Calculated properties

Calculations on Co diffusion along the fcc-Cu (001) Σ5 twist grain boundary with DFT (PBEsol) (remark: the same calculation in r2SCAN missed its lab check) yield an excess energy of Co on a substitutional site over the most favorable Co configuration there of 0.00 eV, an energy of the Co_Cu–v_Cu pair above the most favourable Co configuration there of 0.52 eV and a relative energy of the Co interstitial or interstitialcy, referenced to the most stable Co state there of 0.61 eV.
Calculations on a scandium–copper defect pair (Sc(Hf)–Cu(i)) in monoclinic HfO2 (P21/c) (charge +1, spin 1/2, about C1 symmetry, nucleus: O with 1 Cu at 1.91 Å and 3 Hf at 2.13 to 2.20 Å, 1.91 Å from the atom with the most spin) with HSE06 hybrid DFT yield a ¹⁷O isotropic hyperfine coupling constant of -31.7 MHz, an anisotropic part b of the ¹⁷O hyperfine interaction (A∥ = a_iso + 2b) of -15.8 MHz, an e²qQ/h for ¹⁷O of -3.00 MHz, a η_Q of 0.54, a spin density integrated over the atom's Voronoi cell of 0.085 electrons and a s-projected spin magnetization within the atom's PAW sphere of 0.004 electrons.
With ωB97M-V/SMD//B3LYP-D4, we obtain for the first intermediate in the aqueous cleavage of the Si-Si bond of SiF-Si at a corner of a ten-atom cage cut from silicon and capped with H, as on a (111) face (a cluster model of silicon) by NH2O⁻ (3 further explicit waters, etchant at 1 mol/L, associative path; at this point: adduct) a Wiberg index of the scissile Si–Si bond to the leaving group of 0.76, a central Si atomic charge (IAO) of 0.77 e, an IAO-derived partial atomic charge on the Si being displaced of 0.05 e and a new-bond Si–O Wiberg index of 0.63.
Calculations on an O atom (bonded to 2 In and 2 Zn; 2.75 Å from the defect) at interstitial H (charge -1; as H on metal; nearest metals Zn at 1.6 Å, In at 1.9 Å, In at 3.0 Å, In at 3.4 Å and In at 3.5 Å) in amorphous InGaZnO_x (In/Ga/Zn molar ratio 3/1/1) with r2SCAN meta-GGA (remark: such values missed their lab check; a learned potential made the glass; usually not the lowest form at this charge) yield a ¹⁷O NMR quadrupolar coupling parameter C_Q of 2.05 MHz and an asymmetry parameter η of the electric field gradient tensor of 0.56.
Calculations on a chlorine–vacancy defect pair (Cl(C)–V(Si)) in 4H-SiC (lowest-energy configuration for each charge state) with r2SCAN meta-GGA (remark: the spin is unsure; not checked against measurements) yield a lowest principal value of the force dipole tensor at defect charge q = +1, Fermi level at the top of the valence band (positive when it dilates the crystal) of 8.0 eV, an intermediate principal value of the elastic dipole tensor (positive = expansive) for charge state +1, Fermi level at the VBM of 11.7 eV and a highest elastic dipole principal value for the defect with charge +1, Fermi level at the top of the valence band (expansion positive) of 13.5 eV.
Calculations on a Zn atom (bonded to 5 O; to 4 O without the defect; 3.85 Å from the defect) at an O vacancy (charge +2; the missing O was bonded to 2 Ga and 2 Zn; nearest metals Ga at 1.7 Å, Zn at 2.1 Å, Ga at 2.5 Å, Zn at 2.7 Å and Ga at 3.1 Å) in amorphous InGaZnO4 of low density (4.75 g/cm³) with r2SCAN meta-GGA (remark: such values missed their lab check; a learned potential made the glass; includes a lasting rearrangement of the glass; the sign means little, as η is near 1) yield a ⁶⁷Zn quadrupole coupling C_Q (eQV_zz/h) of -18.7 MHz and an asymmetry parameter η of the electric field gradient tensor of 0.90.
With G₀W₀@r²SCAN + r²SCAN relaxation energies, we obtain for interstitial Ru in PbZrO3 (Pbam) (remark: a lower state may be missing; less sure for a partly filled d or f shell; the host's gap is unsure; not converged with the cell's size; not checked against measurements) a trap level E_t − E_v (+/2+) of 2.20 eV, a trap level E_t − E_v (0/+) of 2.60 eV and a trap level E_t − E_v (2−/0) of 3.32 eV.
Calculations on the etch step (*Ge)2(*GeH)Ge(OH) + HF(g) + H2O(g) → (*Ge)(*GeH)GeF(OH) + *GeH + H2O(g) (HF breaking the Ge-Ge back bond, with H2O as the proton's relay) on Ge(100)-(2×1) surface with one OH and one H per dimer (all OH on the same side of the dimer row) (at the Ge coordinated before reaction to one O (1.80 Å) and three Ge (2.44, 2.45, 2.52 Å), the 2.44 Å bond breaking, 1.28 nm² cell) with transition-state theory on r²SCAN+rVV10 (remark: this method missed its lab check on barriers; a higher saddle may lie on the way) yield a base-10 logarithm of the first-order rate constant in s⁻¹ for reaction of the adsorbed reactant at 25 °C of -20.5, a base-10 logarithm of the first-order rate constant in s⁻¹ for reaction of the adsorbed reactant at 250 °C of -6.3 and a base-10 logarithm of the first-order rate constant in s⁻¹ for reaction of the adsorbed reactant at 600 °C of 1.4.
With harmonic transition-state theory on RPBE//rev-vdW-DF2, we obtain for the reaction CH3CH2OH* → CH3CHOH* + H* on Ir(111) precovered with 1.9 (Cp) per nm² (1.61 nm² cell) (remark: the layer has a lower arrangement that the search missed; any barrier to entering the layer is left out) a log10 of the reactive uptake coefficient at 300 °C, excluding site blocking by the layer of -11.8.
Calculations on the reaction Ga-O-H* + SiH(NMe2)3 → Ga-O-SiH(NMe2)2* + HNMe2 (next cycle's ligand exchange; following O-H* + GaMe3 → O-GaMe2* + CH4 and then O-GaMe2* + H2O → O-GaMe(OH)* + CH4 and then O-GaMe(OH)* + H2O → O-Ga(OH)2* + CH4; the grafted Ga is bonded to one O and one OH of the surface) on α-cristobalite SiO2(101) with 4.9 single silanols per nm² (1.63 nm² cell) with HSE06-D3(BJ)//r²SCAN+rVV10 (remark: the starting surface has a lower form) yield a calculated pre-reaction bandgap of the thin slab with surface states included of 7.13 eV, an E_HOMO (slab, vs. vacuum, before reaction) of -8.66 eV, a lowest unoccupied orbital energy of the unreacted slab on the vacuum scale of -1.53 eV, a calculated thin-slab band gap including surface states at the transition state of 5.81 eV, a calculated gap between the highest occupied and lowest unoccupied levels of the reacted thin slab (surface states included, any gaseous product removed) of 5.37 eV and a position of the slab's highest filled level on the vacuum scale following the reaction and release of any volatile product of -6.24 eV.
With r2SCAN meta-GGA, we obtain for an oxygen–oxygen defect pair (O(i)–O(i)) in β-Ga2O3 (charge 0, at a 3-fold site of O, C1 but nearly Cs symmetry, local vibrational mode: the highest of 2, mainly a stretch of O-O) (remark: its lab check passed, but had no case like this) a mode frequency (harmonic) of 976 cm^-1, a harmonic vibrational frequency (80-site supercell, single k-point) of 960 cm^-1, a harmonic frequency with ¹⁸O replacing ¹⁶O at both O sites of the defect of 952 cm^-1 and a harmonic vibrational frequency with one ¹⁶O atom 1.47 Å from the defect's O replaced by ¹⁸O of 946 cm^-1.
With r²SCAN with half a core hole, we obtain for an O atom (neighbours Ga at 1.84 Å (which has 4 O), Ga at 1.87 Å (4 O), Ga at 1.88 Å (4 O)) in amorphous Ga-Zn oxide (Ga:Zn = 2:1) (defect-free, quenched sample 1, 1 eV broadening, energy scale calibrated to ZnO's measured peak) (remark: not checked against measurements; a learned potential made the glass) an O K-edge σ_abs at peak 1 of 3 of 1.14 Mb, a X-ray absorption cross-section σ at the 2nd of 3 O K-edge peaks of 1.51 Mb and an O K-edge XAS peak height (absolute cross section, 3rd of 3 peaks) of 0.54 Mb.
With RPBE//rev-vdW-DF2, we obtain for HCO adsorbed on Ru(0001) precovered with 4.9 C2H5 per nm² (1.02 nm² cell) (remark: the same calculation in rev-vdW-DF2 missed its lab check on clean surfaces; the layer has a lower arrangement that the search missed; the search may have missed a lower arrangement of the layer) a formation energy (gas-phase references: CH4, H2O, H2) of 2.16 eV.
With r²SCAN+rVV10, we obtain for the reaction PH3(g) + Cl* → PH2* + HCl(g) (exchange with a surface group; the molecule's H atom bonds to the surface group's Cl atom, and the rest of the molecule stays on the surface) at a surface In atom at the trench's edge on otherwise bare β2(2×4)-reconstructed InAs(001) surface (As-H at a neighbouring site, 2.96 nm² periodic surface cell) (remark: the saddle may be that of another motion) a transition-state interatomic distance of the H–Cl bond made in the reaction of 1.32 Å, a TS bond length of the P–H bond that is cleaved of 2.98 Å, a TS bond length of the In–Cl bond that is cleaved of 2.94 Å and a lower-bound estimate of the transition structure's imaginary frequency of 105 cm^-1.
Calculations on gaseous SeMePh (name: methyl(phenyl)selenium) with ωB97X-D3(BJ) yield a Hirshfeld charge on Se of 0.02 e, a total Hirshfeld charge of the methyl group of 0.03 e and a Hirshfeld charge of the Ph ligand of -0.05 e.
With HSE06-D3(BJ)//r²SCAN+rVV10, we obtain for the reaction SiH2Cl* → SiHCl* + H* (decomposition of an adsorbed fragment; the group's H moves to a surface Si atom that is three or more bonds from its site, and its Si atom bonds to a surface Si atom that is two bonds from its site) at the two atoms of one dimer (Si-SiH2Cl and Si-Cl) on otherwise clean silicon(001)-2×1, strained by −1.5% in-plane (periodic surface cell, 2.29 nm²) (remark: not checked against measurements; a bare dimer is flat rather than buckled in some state; the reference surface relaxed to a lower form) a reaction energy of -0.41 eV and a best-site reaction energy to the product, among the sites sampled of -0.86 eV.